Computed values

According to HSE06 on r2SCAN+rVV10 geometries, Bi/Ta co-substituted anatase TiO2 with 1 Bi and 1 Ta on the Ti sublattice per 8 f.u. (most favorable arrangement found, P1 symmetry, no external stress) (remark: not checked against measurements) has a calculated energy gap of 2.81 eV.
According to r2SCAN+rVV10, AlN (wurtzite), Mg content 16.7% and Si content 16.7% of cation sites (relaxed lattice parameters and positions (zero stress), one Al32Mg8Si8N48 SQS, no configurational averaging) (remark: the same calculation in HSE06 missed its lab check) has a calculated energy gap (counting any defect levels) of 3.49 eV.
At the r2SCAN level, antipolar orthorhombic (Pbca) Hf0.5Zr0.5O2 doped with 6.25 cat.% Ce (coherent with the (111) plane of the polar phase at +3% biaxial strain, in its own most stable orientation, one SQS supercell (Hf15Zr15Ce2O64)) (remark: not checked against measurements) shows a calculated energy gap (counting any defect levels) of 2.23 eV.
At the HSE06 level, the polar o-phase of ZrO2 (Pca2₁) (σij = 0 for all components) shows a calculated energy gap of 5.57 eV.
At the r2SCAN+rVV10 level, monoclinic (P21/c) HfO2 with Y on 6.25% of the cation sites, Si on 3.12% of the cation sites and compensating vacancies on 1.56% of the O sites (stress-free, one quasi-random Hf29Y2SiO63 cell) (remark: not checked against measurements) shows a calculated energy gap (counting any defect levels) of 4.44 eV.
According to HSE06 on r2SCAN+rVV10 geometries, wurtzite AlN with Y on 16.7% of the cation sites ((0001) film at -2% biaxial strain, one quasi-random Al40Y8N48 cell, uniform polarization reversal through the layered hexagonal structure) has a calculated energy gap (at the transition state) of 3.71 eV.
At the HSE06 level, Si-doped t-HfO2 (P42/nmc) at 6.25% of cation sites, with dopants filling successive neighbouring cation planes perpendicular to the polar-phase b axis (Hf30Si2O64 periodic cell, no epitaxial constraint, relaxed lattice) (remark: not checked against measurements; the tetragonal cell is distorted, and is tetragonal only on average) shows a calculated energy gap (counting any defect levels) of 6.28 eV.
At the HSE06 on r2SCAN+rVV10 geometries level, the 180° domain wall on (010) in polar orthorhombic (Pca21) HfO2 (with the tetragonal pattern reversed and the polar layers in register, which is locally Pbca, strained across the polar axis by +3% along a and 0% along b) (remark: not checked against measurements) shows a calculated energy gap (of a single domain, on the supercell's k-mesh) of 6.13 eV, a calculated energy gap (with the walls, on the supercell's k-mesh) of 5.99 eV, a valence band maximum referenced to the monodomain VBM of 0.00 eV and a conduction band edge energy referenced to the single-domain conduction band edge of -0.14 eV.
At the HSE06 on r2SCAN+rVV10 geometries level, the Ruddlesden-Popper phase Sr3Ti2O7 with 2 Zr substituted for Ti in a cell of 2 formula units (space group P21/m, lowest-energy configuration sampled, fully relaxed at zero pressure) (remark: not checked against measurements; its symmetry isn't settled) shows a calculated energy gap of 4.22 eV.
At the HSE06 on r2SCAN+rVV10 geometries level, Y-substituted wurtzite GaN (16.7% cation-site substitution) ((0001) growth plane, +3% biaxial strain, disorder represented by a single quasi-random Ga40Y8N48 supercell) (remark: this method missed its lab check) shows a calculated energy gap (counting any defect levels) of 2.70 eV.
At the PBEsol level, Pca2_1 ZrO2:(Gd,Ti) with 12.5% Gd and 6.25% Ti on the cation sublattice and 3.12% charge-compensating V_O on the O sublattice (relaxed lattice parameters and positions (zero stress), one Zr26Gd4Ti2O62 SQS, no configurational averaging) (remark: not checked against measurements; the polar phase is strongly distorted; 4f levels left out) shows a calculated energy gap (counting any defect levels) of 3.02 eV.
At the r2SCAN level, monoclinic HfO2, space group P21/c, with Sc on 12.5% and Ta on 12.5% of cation sites (relaxed lattice parameters and positions (zero stress), one Hf24Sc4Ta4O64 SQS, no configurational averaging) (remark: not checked against measurements) shows a calculated energy gap (counting any defect levels) of 3.88 eV.
According to LDA, antipolar Pbca-Hf0.5Zr0.5O2 with 6.25% of the host cations replaced by lanthanum and 1.56% of the oxygen sites left vacant to compensate (coherent with the (001) plane of the polar phase at +1% biaxial strain, in its own most stable orientation, one SQS supercell (Hf15Zr15La2O63)) (remark: not checked against measurements) has a calculated energy gap (counting any defect levels) of 3.59 eV.
At the HSE06 on r2SCAN+rVV10 geometries level, GaN with 8.33% cation-site Lu doping in the layered-hexagonal (h-BN-type) phase, layers held planar (wz (0001) in-plane lattice, ε∥ = +1%, 1 SQS, Ga44Lu4N48) (remark: this method missed its lab check) shows a calculated energy gap (counting any defect levels) of 2.94 eV.
According to HSE06 on r2SCAN+rVV10 geometries, HfO2:Zr in the polar orthorhombic phase at 75% cation substitution, the dopants filling adjacent (100) cation planes in turn (zero stress, Zr24Hf8O64 supercell, homogeneous switching with the polar and spacer layers exchanging roles) (remark: another path to the same state is lower) has a calculated energy gap (at the transition state) of 6.32 eV.
At the HSE06 level, tetragonal (P42/nmc) Hf0.5Zr0.5O2 with Sc on 6.25% of the cation sites and F on 3.12% of the anion sites (stress-free, one quasi-random Hf15Zr15Sc2O62F2 cell) (remark: not checked against measurements) shows a calculated energy gap (counting any defect levels) of 5.99 eV.
According to HSE06 on r2SCAN+rVV10 geometries, polar o-ZrO2 with 6.25% of the cations replaced by Gd and 1.56% of the O sites left vacant as compensation (relaxed lattice parameters and positions (zero stress), one Zr30Gd2O63 SQS, no configurational averaging) (remark: not checked against measurements; 4f levels left out) has a calculated energy gap (counting any defect levels) of 5.05 eV.
According to DD-PBE0 on r2SCAN+rVV10 geometries, TiO2 in the rutile structure with Ga on 2 of the Ti sites and 1 O site left vacant in 8 formula units (lowest-energy configuration found, (101) film coherently strained to MoO2, space group P1) (remark: not checked against measurements; for one orientation of the dopants) has a calculated energy gap of 3.76 eV.
At the HSE06 on r2SCAN+rVV10 geometries level, Al0.75Sc0.25N with 16.7% cation-site Ga doping in the layered-hexagonal (h-BN-type) phase, layers held planar (relaxed lattice parameters and positions (zero stress), one Al28Sc12Ga8N48 SQS, no configurational averaging) (remark: this method missed its lab check) shows a calculated energy gap (counting any defect levels) of 3.18 eV.
At the HSE06 on r2SCAN+rVV10 geometries level, ZrO2 in the monoclinic P21/c phase, La substituting on 3.12% of cation sites and F on 1.56% of anion sites (relaxed lattice parameters and positions (zero stress), one Zr31LaO63F SQS, no configurational averaging) (remark: not checked against measurements) shows a calculated energy gap (counting any defect levels) of 5.25 eV.
According to HSE06 on r2SCAN+rVV10 geometries, GaN (wurtzite), Zn content 8.33% and Zr content 8.33% of cation sites ((0001) growth plane, -2% biaxial strain, disorder represented by a single quasi-random Ga40Zn4Zr4N48 supercell) (remark: this method missed its lab check) has a calculated energy gap (counting any defect levels) of 2.95 eV.
At the r2SCAN level, aluminum-doped tetragonal HfO2 (space group P42/nmc) with Al on 6.25% of its cation sites and compensating vacancies on 1.56% of its O sites (coherent with the (111) plane of the polar phase at -1% biaxial strain, in its own most stable orientation, one SQS supercell (Hf30Al2O63)) (remark: not checked against measurements; the tetragonal cell is distorted, and is tetragonal only on average) shows a calculated energy gap (counting any defect levels) of 4.72 eV.
At the rev-vdW-DF2 level, an antiparallel HfS2/ZrS2 heterobilayer with AbC AcB stacking (HfS2 on top) (site order bottom to top, uppercase = anion, coherently strained layers) (remark: not checked against measurements) shows a calculated energy gap of 1.03 eV.
According to HSE06 on r2SCAN+rVV10 geometries, antipolar orthorhombic (Pbca) Hf0.5Zr0.5O2 with La on 12.5% of the cation sites, Ce on 6.25% of the cation sites and compensating vacancies on 3.12% of the O sites (stress-free, one quasi-random Hf13Zr13La4Ce2O62 cell) (remark: not checked against measurements; the antipolar phase is strongly distorted) has a calculated energy gap (counting any defect levels) of 3.54 eV.
At the HSE06 on r2SCAN+rVV10 geometries level, antipolar orthorhombic (Pbca) HfO2 with Ce on 18.8% of the cation sites (stress-free, one quasi-random Hf26Ce6O64 cell) (remark: not checked against measurements) shows a calculated energy gap (counting any defect levels) of 3.90 eV.
At the r2SCAN+rVV10 level, an anatase cell of 16 TiO2 units in which lanthanum replaces 1 of the titanium atoms and fluorine replaces 1 of the oxygen atoms (unstressed, most stable arrangement identified, Pm space group) (remark: not checked against measurements) shows a calculated energy gap of 2.37 eV.
At the r2SCAN+rVV10 level, rock salt Ga0.75Sc0.25N with La on 4.17% of the cation sites (stress-free, one quasi-random Ga34Sc12La2N48 cell) (remark: the same calculation in HSE06 missed its lab check) shows a calculated energy gap (counting any defect levels) of 2.02 eV.
At the LDA level, antipolar orthorhombic (Pbca) ZrO2 with La on 12.5% of the cation sites and F on 6.25% of the anion sites (stress-free, one quasi-random Zr28La4O60F4 cell) (remark: not checked against measurements) shows a calculated energy gap (counting any defect levels) of 3.71 eV.
According to LDA, cation-deficient wurtzite Al0.75Sc0.25N with 4.17% of cation sites vacant to compensate Ge on 12.5% of cation sites (relaxed lattice parameters and positions (zero stress), one Al28Sc12Ge6N48 SQS, no configurational averaging) (remark: the same calculation in HSE06 missed its lab check) has a calculated energy gap (counting any defect levels) of 2.59 eV.
According to r2SCAN+rVV10, a rutile cell of 8 TiO2 formula units in which tin replaces 1 of the titanium atoms ((110)-oriented film under +2% biaxial strain, space group Cm) (remark: not checked against measurements) has a calculated energy gap of 2.33 eV.
At the r2SCAN+rVV10 level, non-polar orthorhombic (Pbcn) HfO2 with Mo on 12.5% of the cation sites and charge-compensating vacancies on 6.25% of the cation sites (relaxed lattice parameters and positions (zero stress), one Hf26Mo4O64 SQS, no configurational averaging) (remark: not checked against measurements) shows a calculated energy gap (counting any defect levels) of 2.73 eV.
At the r2SCAN+rVV10 level, sphalerite-structure Ga0.75Sc0.25N:Lu (4.17 at.% of cations) (relaxed lattice parameters and positions (zero stress), one Ga34Sc12Lu2N48 SQS, no configurational averaging) (remark: the same calculation in HSE06 missed its lab check) shows a calculated energy gap (counting any defect levels) of 2.73 eV.